First-principles data

compound & space group & system & theory & remark & result \\
\hline
Y3RuZn2 & P4/mmm & - & optB88-vdW & - & lowest q = 0 optical phonon frequency ν$_{opt}$ (minus sign if imaginary) 75.24 cm⁻¹ \\
Sn2Si2CGe3 & Amm2 & at 6 GPa & HSE12 & - & cell volume per atom 20.0 Å³ per atom \\
Mn$_{2}$FeCo & Pmm2, orthorhombic & at 4 GPa & OFR2 & - & cell volume per atom 9.9 Å³ per atom \\
Li$_{2}$Mg$_{2}$SbP & P4mm, tetragonal & - & PBEsol & doubtful & orientationally averaged effective hole mass (harmonic average) 0.325 m₀ \\
cobalt digermanide (CoGe$_{2}$) & Pnnm, orthorhombic & - & r2SCAN+rVV10 & doubtful: it includes the strain energy of another functional's geometry & formation energy 0.04 eV atom⁻¹ \\
Sn$_{5}$SSe$_{2}$Te$_{2}$ & R3m, rhombohedral & - & r2SCAN & - & D$_{calc}$ 5.918 g/cm3; ⟨d$_{NN}$⟩ 2.936 Å; lattice parameter along the a axis 4.315 Å; lattice constant c 54.22 Å; average distance from the Sn site to its 6 nearest neighbors 3.087 Å \\
V$_{2}$Se$_{2}$BrCl & Pm, monoclinic & - & rVV10 & - & maximum zone-centre vibrational frequency of the computational cell 317.5 cm⁻¹; max. atomic spin moment m$_{s}$ 1.887 μB \\
HfPtSi & Imm2 & - & r2SCAN & - & K$_{0}$ 190 GPa \\